Calculated properties

1. AbA/BcB/CaC/AbA/CaC/BcB-stacked 6-layer MoS2, sites lettered from the bottom, anions in capitals: r²SCAN+rVV10 (remark: not checked against measurements) layer-projected weight of the conduction band minimum (CBM) on layer 5 from the bottom 0.00 %, layer-projected weight of the conduction band minimum (CBM) on layer 6 from the bottom 0.00 %
2. a 6-layer stack of WSe2 in AbA CaC AbA BcB AbA BcB stacking, sites lettered from the bottom, anions in capitals: rev-vdW-DF2 with spin-orbit coupling (remark: not checked against measurements) layer-projected weight of the conduction band minimum (CBM) on layer 5 from the bottom 9 %, layer-projected weight of the conduction band minimum (CBM) on layer 6 from the bottom 2 %
3. 6-layer stack of BN in Ab Bc Ca Bc Ab Bc stacking, sites lettered from the bottom, anions in capitals: rev-vdW-DF2 with spin-orbit coupling (remark: not checked against measurements) layer-projected weight of the conduction band minimum (CBM) on layer 5 from the bottom 8 %, layer-projected weight of the conduction band minimum (CBM) on layer 6 from the bottom 1 %